## Sn4CuPd [Fmmm, No. 69], neutral tin-site vacancy (V(Sn)), 24-atom supercell, elemental reference states
GGA-PBEsol results
remark: doubtful
formation energy: 0.62 eV

## ScHf5C6 [C2/m], (010) surface, 4.9 Å film
optB88-vdW results
remark: doubtful: it includes the strain energy of another functional's geometry
surface energy: 3.95 J/m2

## HfZrN [P3m1], (11-20) surface, 11.3 Å film
r²SCAN results
mean distance to the nearest neighbour: 2.180 Å
distance between the film's outermost nuclei: 9.752 Å
shortest distance between two atoms: 2.065 Å

## Pd3HfTe7Se [P3m1, No. 156]
r2SCAN+rVV10 results
lattice constant a: 3.989 Å
lattice constant c: 22.47 Å

## Pd5Zr3 [P4/mmm, No. 123]
HSE results
density of states within about 0.4 eV of the Fermi level: 0.428 states/eV per atom

## NbVO4 [Pmma, No. 51], hafnium at the vanadium position (Hf(V)), on 1 of 4 sublattice sites
optB88-vdW results
calculated widest gap near the Fermi level: 2.056 eV
calculated gap between filled and empty levels: 0.000 eV

## GaNi2Hf2Sb [I-42d, No. 122]
SevenNet-l3i5 (machine-learned potential) results
shear modulus (Hill average): 39.06 GPa
Young's modulus (Hill average): 107.0 GPa
elastic constant C11: 207.9 GPa
elastic constant C12: 99.72 GPa
elastic constant C13: 102.4 GPa
elastic constant C33: 211.6 GPa

## MgGeNb2O8 [Cm]
HSE results
calculated widest gap near the Fermi level: 4.877 eV
calculated gap between filled and empty levels: 4.877 eV

## Sn2Au3Mg8 [Cmmm, No. 65], (110) slab, 7.6-Å-thick slab
TM results
remark: doubtful: it includes the strain energy of another functional's geometry
surface energy: 0.72 J/m2

## ZnCd2SeTe2 [Cmc21, No. 36], (010) slab, 3.8-Å-thick slab
sX-LDA results
calculated band gap: 2.42 eV

## L12 Rh3Ta [Pm-3m, No. 221], antimony at the rhodium position (Sb(Rh)), on 1 of 24 sublattice sites
GGA-PBEsol results
substitution energy: 0.59 eV

## FeAl3Si2 [Pbcn], Ge substituting for Al (10-fold site), 1 in 12
rMS-RPBEl results
substitution energy: 0.53 eV

## C54 Al2Ru, gallium at the aluminum position (Ga(Al)), on 1 of 32 sublattice sites
SevenNet-l3i5+D3(BJ) (machine-learned potential) results
substitution energy: 0.40 eV

## Ru2Zr3Si4 [C2/m, No. 12], (010) slab, 8.0-Å-thick slab
HSE12 results
density of states within about 0.2 eV of the Fermi level: 0.371 states/eV per atom

## SnTiHf2S8 [P3m1, No. 156], neutral sulfur-site vacancy (V(S)) (site 8 of 8), 36-atom simulation cell
r2SCAN+D3(BJ) results
mean outward shift of the defect site's first shell of neighbours: 0.291 Å
largest shift of a host atom: 0.313 Å

## InSbTe2S [Cm, No. 8]
r2SCAN+D3(BJ)-ATM results
calculated band gap: 0.24 eV